1. FePd6Ga (P4/mmm, #123): r2SCAN modulus of rigidity 52.3 GPa, Young modulus 143 GPa, Poisson ratio 0.37, crystal density 10.9 g/cm3, K 180 GPa, universal elastic anisotropy (AU) 1.3
2. La2Zn3Si (Fmmm, #69): r2SCAN modulus of rigidity 39.4 GPa, Young modulus 99.0 GPa, Poisson ratio 0.26, crystal density 6.11 g/cm3, K 65.9 GPa, universal elastic anisotropy (AU) 0.78
3. FeNiIrZn (I-4m2, #119): r2SCAN modulus of rigidity 63.9 GPa, Young modulus 174 GPa, Poisson ratio 0.36, crystal density 12.2 g/cm3, K 207 GPa, universal elastic anisotropy (AU) 6.4
4. Cr5Ge3 (I4/mcm): r2SCAN modulus of rigidity 53.4 GPa, Young modulus 132 GPa, Poisson ratio 0.23, crystal density 6.74 g/cm3, K 82.4 GPa, universal elastic anisotropy (AU) 0.15
5. inverse weberite ZnFeF5·2H2O: r²SCAN+U modulus of rigidity 31.9 GPa, Young modulus 81.9 GPa, Poisson ratio 0.28, crystal density 3.21 g/cm3, K 59.7 GPa, universal elastic anisotropy (AU) 0.40
6. Fe5RuAl6 (P2/m, #10): r2SCAN modulus of rigidity 98.5 GPa, Young modulus 241 GPa, Poisson ratio 0.22, crystal density 6.02 g/cm3, K 143 GPa, universal elastic anisotropy (AU) 0.59
7. Zr2V4Zn3N3 (C2/c, #15): r2SCAN modulus of rigidity 119 GPa, Young modulus 293 GPa, Poisson ratio 0.23, crystal density 6.91 g/cm3, K 179 GPa, universal elastic anisotropy (AU) 0.03
8. ThV2O7·2H2O (P-1, #2): r2SCAN modulus of rigidity 26.7 GPa, Young modulus 69.0 GPa, Poisson ratio 0.29, crystal density 4.22 g/cm3, K 49.4 GPa, universal elastic anisotropy (AU) 1.8
9. GaBO3 (Pnma, #62): r2SCAN modulus of rigidity 99.6 GPa, Young modulus 257 GPa, Poisson ratio 0.29, crystal density 4.83 g/cm3, K 201 GPa, universal elastic anisotropy (AU) 0.16
10. HoMn6Sn6 (P6/mmm, #191): r2SCAN modulus of rigidity 49.8 GPa, Young modulus 119 GPa, Poisson ratio 0.19, crystal density 8.02 g/cm3, K 63.7 GPa, universal elastic anisotropy (AU) 0.11
11. Co8O2(AsO6)(AsO4)2 (C2/m, #12): r²SCAN+U modulus of rigidity 58.8 GPa, Young modulus 154 GPa, Poisson ratio 0.31, crystal density 5.41 g/cm3, K 135 GPa, universal elastic anisotropy (AU) 0.23; vs experiment: Co8O2(AsO6)(AsO4)2 (cobalt aerugite, R-3m): density = 5.32 g/cm³ (single crystal, X-ray density)
12. Gd5Lu3O12 (I212121, #24): r2SCAN modulus of rigidity 63.4 GPa, Young modulus 166 GPa, Poisson ratio 0.31, crystal density 8.30 g/cm3, K 148 GPa, universal elastic anisotropy (AU) 0.09
13. ScNiSn (Pnma, #62): r2SCAN modulus of rigidity 43.4 GPa, Young modulus 115 GPa, Poisson ratio 0.32, crystal density 6.84 g/cm3, K 107 GPa, universal elastic anisotropy (AU) 0.48
14. La2Ru2Ga3 (P-1, #2): r2SCAN modulus of rigidity 30.6 GPa, Young modulus 83.2 GPa, Poisson ratio 0.36, crystal density 8.00 g/cm3, K 94.8 GPa, universal elastic anisotropy (AU) 3.9
15. MgMnGe2O6 (C2/c, #15): r²SCAN+U modulus of rigidity 61.4 GPa, Young modulus 158 GPa, Poisson ratio 0.28, crystal density 4.68 g/cm3, K 118 GPa, universal elastic anisotropy (AU) 0.41
16. As2O3 (P21, #4): r²SCAN+rVV10 modulus of rigidity 13.8 GPa, Young modulus 33.8 GPa, Poisson ratio 0.22, crystal density 4.12 g/cm3, K 17.2 GPa, universal elastic anisotropy (AU) 1.9; vs experiment: As2O3 (amorphous): shear modulus = 4.5 GPa, Young's modulus = 11.9 GPa, Poisson's ratio = 0.32, bulk modulus = 10.9 GPa; As2O3 (cubic, Fd-3m): density = 3.865 g/cm³